First-principles data

Zn2InAl2 [#139], (100) surface, t_film = 4.0 Å by hybrid DFT (HSE06) (remark: doubtful) => electronic density of states near the Fermi level (within about 0.2 eV) 0.497 states/eV per atom
Al4HfZr2C6 [#160], Cd substituting for Al (Cd_Al) (site 2 of 4), substituted fraction x = 1/16 by mBEEF => electronic density of states near the Fermi level (within about 0.4 eV) 0.161 states/eV per atom
Al2PAs [C222], Sn substituting for As (site 2 of 2), 1 in 18 by DFT (r2SCAN) (remark: doubtful) => M_tot per cell 1 μB, maximum site-projected spin moment 0.181 μB
perovskite YTiO3, Sc substituting for Y (Sc_Y), substituted fraction x = 1/8 by r2SCAN+rVV10 => substitutional energy 0.7 eV
NbMnNiGa [#216] by HSE12 => electronic density of states near the Fermi level (within about 0.4 eV) 0.451 states/eV per atom
V8Pt [I4/mmm], (101) surface, 11.4 Å film by DFT-PBEsol => surface energy γ 2.9 J/m2
BaSiTe3 [P-1], (100) surface, 22.6 Å film by DFT-PBEsol => surface energy γ 0.1 J/m2
Pb6Se5Te [C2/m] by DFT (LDA) (remark: doubtful) => conduction-band effective mass 0.12 m_0
Rh7In3 [#12] by PET-OMat-S (machine-learned potential) => bulk modulus B_0 173 GPa
MgNi4As2 [#136], (001) surface, t_film = 9.1 Å by DFT (r2SCAN) => surface energy γ 1.5 J/m2
Hf2TiN2 [#12], (001) surface, t_film = 16.9 Å by DFT (r2SCAN) => electronic density of states near the Fermi level (within about 0.2 eV) 0.467 states/eV per atom
ordered In0.5Ga0.5As0.25Sb0.75 [#156], (11-20) surface, t_film = 8.8 Å by r2SCAN+D3(BJ) => CBM depth below vacuum 3.8 eV